| formula | space group | system | functional | remark | result |
|---|---|---|---|---|---|
| YNi2TaO6 | R3 | on the lattice of ScNi2TaO6 | CHGNet 0.3.0 (machine-learned potential) | - | isotropic shear modulus μ (Hill approximation) 43.30 GPa; Young's modulus E in the Hill approximation 120.5 GPa; C11 275.2 GPa; C12 203.3 GPa; C13 150.5 GPa; C33 189.0 GPa |
| tetragonal GeSi5C6 | P-4m2 | - | PBEsol | - | isotropic shear modulus μ (Hill approximation) 180.3 GPa; Young's modulus E in the Hill approximation 422.8 GPa; C11 491.4 GPa; C12 22.34 GPa; C13 133.9 GPa |
| monoclinic Ba2In2O5 | P2_1/c | - | SevenNet-l3i5 (machine-learned potential) | - | isotropic shear modulus μ (Hill approximation) 10.92 GPa; Young's modulus E in the Hill approximation 30.47 GPa; Poisson's ratio from the Hill-averaged bulk and shear moduli 0.395; longitudinal sound velocity vl (polycrystalline) 3.719 km s⁻¹; polycrystalline transverse sound velocity 1.551 km s⁻¹; Debye temperature ΘD from the average sound velocity 181.8 K |
| Zr3Ta5N6 | C2/m | on the lattice of Ta5Nb3N6 | PET-OMat-S (machine-learned potential) | - | isotropic shear modulus μ (Hill approximation) 152.5 GPa; Young's modulus E in the Hill approximation 393.3 GPa; Poisson's ratio from the Hill-averaged bulk and shear moduli 0.290; longitudinal sound velocity vl (polycrystalline) 6.443 km s⁻¹; polycrystalline transverse sound velocity 3.505 km s⁻¹; Debye temperature ΘD from the average sound velocity 507.5 K |
| tetragonal EuRu2SiP | I4mm | - | PET-OMat-S (machine-learned potential) | - | isotropic shear modulus μ (Hill approximation) 78.67 GPa; Young's modulus E in the Hill approximation 189.0 GPa; C11 251.4 GPa; C12 84.33 GPa; C13 53.90 GPa; C33 126.5 GPa |
| tetragonal BeMnO2 | I-42d | - | HSE06 | not the ground state | isotropic shear modulus μ (Hill approximation) 66.66 GPa; Young's modulus E in the Hill approximation 176.1 GPa; C11 263.9 GPa; C12 131.4 GPa; C13 141.0 GPa; C33 165.4 GPa |
| CaZn2O3 | Immm | - | SevenNet-l3i5 (machine-learned potential) | - | isotropic shear modulus μ (Hill approximation) 47.05 GPa; Young's modulus E in the Hill approximation 124.8 GPa; Poisson's ratio from the Hill-averaged bulk and shear moduli 0.326; longitudinal sound velocity vl (polycrystalline) 5.996 km s⁻¹; polycrystalline transverse sound velocity 3.048 km s⁻¹; Debye temperature ΘD from the average sound velocity 444.7 K |
| trigonal IrAg2CuAl4 | P3m1 | - | PET-OMat-S (machine-learned potential) | - | isotropic shear modulus μ (Hill approximation) 29.31 GPa; Young's modulus E in the Hill approximation 81.04 GPa; C11 173.1 GPa; C12 113.3 GPa; C13 71.00 GPa; C33 181.8 GPa |
| triclinic C6H8In2O4 | P-1 | - | rVV10 | - | isotropic shear modulus μ (Hill approximation) 8.16 GPa; Young's modulus E in the Hill approximation 22.19 GPa; Poisson's ratio from the Hill-averaged bulk and shear moduli 0.360 |
| tetragonal LaMn2Sn2 | I4/mmm | - | PET-OMat-S (machine-learned potential) | - | isotropic shear modulus μ (Hill approximation) 23.79 GPa; Young's modulus E in the Hill approximation 62.10 GPa; Poisson's ratio from the Hill-averaged bulk and shear moduli 0.305; longitudinal sound velocity vl (polycrystalline) 3.515 km s⁻¹; polycrystalline transverse sound velocity 1.861 km s⁻¹; Debye temperature ΘD from the average sound velocity 216.2 K |
| cubic K2HfPoO6 | Fm-3m | - | r2SCAN | - | isotropic shear modulus μ (Hill approximation) 105.2 GPa; Young's modulus E in the Hill approximation 256.9 GPa; C11 351.8 GPa; C12 54.48 GPa; C44 83.20 GPa |
| AlW4Mo5 | P4/mmm | - | MACE-MPA-0 (machine-learned potential) | - | isotropic shear modulus μ (Hill approximation) 112.5 GPa; Young's modulus E in the Hill approximation 296.6 GPa; C11 483.8 GPa; C12 204.1 GPa; C13 183.8 GPa; C33 364.5 GPa |
| NbV4Co | F-43m | - | PET-OMat-S (machine-learned potential) | - | isotropic shear modulus μ (Hill approximation) 49.69 GPa; Young's modulus E in the Hill approximation 135.6 GPa; C11 222.9 GPa; C12 138.9 GPa; C44 55.57 GPa; Poisson's ratio from the Hill-averaged bulk and shear moduli 0.365 |
| monoclinic MgCuGaTe3 | Cm | - | PET-OMat-S+D3(BJ) (machine-learned potential) | - | isotropic shear modulus μ (Hill approximation) 17.41 GPa; Young's modulus E in the Hill approximation 46.57 GPa; Poisson's ratio from the Hill-averaged bulk and shear moduli 0.337; longitudinal sound velocity vl (polycrystalline) 3.701 km s⁻¹; polycrystalline transverse sound velocity 1.834 km s⁻¹; Debye temperature ΘD from the average sound velocity 199.7 K |
| hexagonal Ti4HfSiN2 | P-6m2 | - | PET-OMat-S (machine-learned potential) | - | isotropic shear modulus μ (Hill approximation) 60.73 GPa; Young's modulus E in the Hill approximation 160.6 GPa; C11 241.3 GPa; C12 121.2 GPa; C13 88.94 GPa; C33 274.2 GPa |
| orthorhombic WCrNi6 | Pmm2 | - | PET-OMat-S (machine-learned potential) | - | isotropic shear modulus μ (Hill approximation) 95.66 GPa; Young's modulus E in the Hill approximation 249.3 GPa; frequency of the highest optical mode at Γ in the computed cell 302.7 cm-1; Poisson's ratio from the Hill-averaged bulk and shear moduli 0.303; longitudinal sound velocity vl (polycrystalline) 5.629 km s⁻¹; polycrystalline transverse sound velocity 2.993 km s⁻¹ |
| K2MnFeC6N6 | Fm-3m | - | SevenNet-0 (machine-learned potential) | - | isotropic shear modulus μ (Hill approximation) 8.72 GPa; Young's modulus E in the Hill approximation 25.22 GPa; C11 126.0 GPa; C12 55.26 GPa; C44 1.48 GPa; Poisson's ratio from the Hill-averaged bulk and shear moduli 0.447 |
| HfSiTe | P4/nmm | on the lattice of HfSiSe | PET-MAD-S 1.6 (machine-learned potential) | - | isotropic shear modulus μ (Hill approximation) 77.90 GPa; Young's modulus E in the Hill approximation 197.1 GPa; C11 284.9 GPa; C12 131.0 GPa; C13 124.6 GPa; C33 119.3 GPa |
| La2Ir3CuZn4 | P-4m2 | - | PBEsol | - | isotropic shear modulus μ (Hill approximation) 28.62 GPa; Young's modulus E in the Hill approximation 79.69 GPa; C11 155.1 GPa; C12 91.75 GPa; C13 114.0 GPa; C33 171.6 GPa |
| tetragonal Ti4CrS4 | I4/m | - | MACE-MPA-0 (machine-learned potential) | - | isotropic shear modulus μ (Hill approximation) 47.88 GPa; Young's modulus E in the Hill approximation 125.2 GPa; C11 154.1 GPa; C12 89.12 GPa; C13 79.02 GPa; C33 176.0 GPa |
| trigonal InAlPBi | P3m1 | same cell size and shape as InAlPSb | PBEsol | - | isotropic shear modulus μ (Hill approximation) 23.69 GPa; Young's modulus E in the Hill approximation 63.23 GPa; C11 99.45 GPa; C12 52.02 GPa; C13 37.41 GPa; C33 121.4 GPa |
| BiInCl6 | R-3 | - | PBEsol | - | isotropic shear modulus μ (Hill approximation) 14.23 GPa; Young's modulus E in the Hill approximation 35.52 GPa; C11 38.72 GPa; C12 9.52 GPa; C13 18.51 GPa |
| monoclinic ordered PbAgBiSe1.5S1.5 | Pm | - | MACE-MPA-0 (machine-learned potential) | - | isotropic shear modulus μ (Hill approximation) 10.95 GPa; Young's modulus E in the Hill approximation 28.88 GPa; Poisson's ratio from the Hill-averaged bulk and shear moduli 0.319; longitudinal sound velocity vl (polycrystalline) 2.431 km s⁻¹; polycrystalline transverse sound velocity 1.255 km s⁻¹; Debye temperature ΘD from the average sound velocity 138.6 K |
| orthorhombic B2NP | Pmn2_1 | - | PBEsol | - | isotropic shear modulus μ (Hill approximation) 205.1 GPa; Young's modulus E in the Hill approximation 473.5 GPa; Poisson's ratio from the Hill-averaged bulk and shear moduli 0.154; Vickers hardness predicted by an empirical model 30.97 GPa; longitudinal sound velocity vl (polycrystalline) 12.46 km s⁻¹ |